DFT results

r²SCAN gives Ga<sub>2</sub>Ru (No. 70) (-0.5% biaxial strain in the (001) plane) an atomic volume of 13.9 Å3/atom. HISS gives Cl<sub>6</sub>PuTl<sub>2</sub> (No. 164) an atomic volume of 31.4 Å3/atom.